First-principles data

At the LDA level, Cd3HgS3Se (space group Cm) shows a hole mass (harmonic mean over directions) of 0.153 m_e.

At the TASK level, SrPdF6 (space group R-3m) (remark: doubtful) shows a hole mass (harmonic mean over directions) of 4.801 m_e.

At the HSE06+D3(BJ) level, Hg3InGa2Te3I3 (space group P31m) shows a hole mass (harmonic mean over directions) of 0.304 m_e, a shear modulus (Hill average) of 14.30 GPa, a Young's modulus (Hill average) of 36.28 GPa, a highest zone-centre vibration of the computed cell of 250.9 cm⁻¹, an energy of mixing from HgGaTeI and HgInTeI in the P3m1 structure of 0.473 meV/atom and a Poisson's ratio (Hill average) of 0.269.

According to r2SCAN, Sr5SnSe6 (space group C2/m) (remark: doubtful) has a hole mass (harmonic mean over directions) of 2.014 m_e.

According to HLE16, Ir4As4TeSe3 (space group R3) has a hole mass (harmonic mean over directions) of 0.466 m_e and a median energy of the optical transitions of 2.932 eV.

At the r2SCAN level, NaBi2NbO6 (space group P21/c) (remark: doubtful) shows a hole mass (harmonic mean over directions) of 0.833 m_e.

According to HISS+SOC, CsRbAg6TeS3 (space group Cm) has a hole mass (harmonic mean over directions) of 0.721 m_e and an energy of mixing from CsRbAg6Te4 and CsRbAg6S4 in the C2/m structure of 0.733 meV/atom.

According to r²SCAN+D3(BJ)-ATM, ordered W0.6Mo0.4S2 (space group Cm) has a hole mass (harmonic mean over directions) of 0.675 m_e.

According to rev-vdW-DF2, a 2D sheet of AlIn2Se3 (space group P1) (number of layers: 1) has a hole mass (harmonic mean over directions) of 2.909 m_e.

According to HSE06+D3(BJ), HgS (space group Pnma) has a hole mass (harmonic mean over directions) of 0.715 m_e.

According to AM05, CsLiTeBr4Cl2 (space group C2) (remark: doubtful) has a hole mass (harmonic mean over directions) of 5.929 m_e.

According to r²SCAN+rVV10, a 2D sheet of ordered GaTe0.5Se0.5 (space group C2/m) (N = 3 layers) has a hole mass (harmonic mean over directions) of 2.428 m_e.